First-principles data

Crystal, Symmetry, System, Method, Remark, Mean outward NN displacement Δr around the defect [angstrom], Largest atomic shift in the host crystal [angstrom]
CaFe2SiP, I4mm, "neutral Ca vacancy, 25-atom cell", r2SCAN, doubtful, -0.020, 0.227